{"formula": "alpha-quartz SiO2", "case": "substitutional selenium on the oxygen site (Se_O), net spin 1 μB at charge -1 and 0 μB at charge -2, in a metastable form at charge -2", "xc": "DD-r²SCAN", "remark": "one charge is never the lowest (negative U); it has rearranged away from the named sites; one vibration describes it poorly; such values missed their lab check", "Huang Rhys factor (charge -1, from the geometry of charge -2)": 150, "effective phonon energy (charge -1, along the -1/-2 configuration coordinate) [meV]": 20, "Huang Rhys factor (charge -2, from the geometry of charge -1)": 76, "effective phonon energy (charge -2, along the -1/-2 configuration coordinate) [meV]": 21, "emission width at 0 K (hole capture at charge -2) [eV]": 0.52}
{"formula": "baddeleyite-type HfO2", "case": "substitutional phosphorus on the hafnium site (P_Hf), net spin 0 μB at charge +1 and 1 μB at charge 0, in a metastable form at charge +1", "xc": "r²SCAN", "remark": "one charge is never the lowest (negative U); one vibration describes it poorly; such values missed their lab check", "Huang Rhys factor (charge +1, from the geometry of charge 0)": 34, "effective phonon energy (charge +1, along the +1/0 configuration coordinate) [meV]": 63, "effective phonon energy (charge 0, along the +1/0 configuration coordinate) [meV]": 32}